Computed values

1. partially Cl-substituted Ge(100)-(2×1) with one OH and one H per dimer and all OH on the same side of the row, 2.3 OH nm⁻² exchanged for Cl, reaction OH(surface) + 1/2 Cl2(g) → Cl(surface) + 1/2 O2(g) + 1/2 H2(g), 1.28 nm^2 surface supercell: HSE06//r2SCAN+rVV10 (remark: r2SCAN+rVV10 missed its lab check on metals) integral reaction energy at this coverage, averaged from zero coverage 1.03 eV
2. SrTiO3(001) (tetragonal, TiO2-terminated), bare before adsorption of 5.0 HF per nm², reaction HF(g) → HF(surface, split or whole), 1.21 nm^2 surface supercell: rev-vdW-DF2//r2SCAN+rVV10 (remark: not checked against measurements; a rebuilt layer, which a real surface needn't reach) integral reaction energy at this coverage, averaged from zero coverage -1.79 eV, mean ΔE_rxn from 2.5 nm⁻² up to this coverage -1.78 eV
3. H-adsorbed GaN(10-10) (θ = 18.3 H/nm², initially adsorbate-free surface), reaction 1/2 H2(g) → H(surface), 0.99 nm^2 surface supercell: (RPA+rSE)@PBEsol//r2SCAN+rVV10 (remark: not checked against measurements; a rebuilt layer, which a real surface needn't reach) integral reaction energy at this coverage, averaged from zero coverage -0.46 eV
4. initially bare Si(100), with buckled dimers (p(2×2)), after adsorbing 8.5 I per nm², reaction 1/2 I2(g) → I(surface), 1.18 nm² cell: (RPA+rSE)@PBEsol//r2SCAN+rVV10 (remark: r2SCAN+rVV10 missed its lab check on metals; a rebuilt layer, which a real surface needn't reach) integral reaction energy at this coverage, averaged from zero coverage -1.43 eV
5. N-covered Nb(110) at a coverage of 6.5 N atoms/nm², starting from the clean surface, reaction N(g) → N(surface), 0.92 nm^2 surface supercell: rev-vdW-DF2//r2SCAN+rVV10 (remark: r2SCAN+rVV10 missed its lab check; a rebuilt layer, which a real surface needn't reach) integral reaction energy at this coverage, averaged from zero coverage -7.84 eV
6. diamond(111), with one H on each top C atom, after replacing 1.1 H per nm² by F, reaction H(surface) + 1/2 F2(g) → F(surface) + 1/2 H2(g), 0.88 nm^2 surface supercell: HSE06//r2SCAN+rVV10 (remark: r2SCAN+rVV10 missed its lab check on metals) integral reaction energy at this coverage, averaged from zero coverage -2.06 eV
7. restructured clean β-Si3N4(0001) after a surface hydrogen uptake of 12.0 atoms nm⁻², reaction H(g) → H(surface), 1.50 nm^2 surface supercell: RPBE//r2SCAN+rVV10 (remark: not checked against measurements; a rebuilt layer, which a real surface needn't reach; its edge-sharing tetrahedra may be unusually reactive) integral reaction energy at this coverage, averaged from zero coverage -3.33 eV
8. fluorinated monoclinic ZrO2(001), with 7.5 bridging F per nm², after replacing 1.9 O per nm² by 2 F each, reaction O(surface) + 2 HF(g) → 2 F(surface) + H2O(g), 1.07 nm^2 surface supercell: (RPA+rSE)@PBEsol//r2SCAN+rVV10 (remark: not checked against measurements; a rebuilt layer, which a real surface needn't reach; rSE may overbind here) integral reaction energy at this coverage, averaged from zero coverage -1.89 eV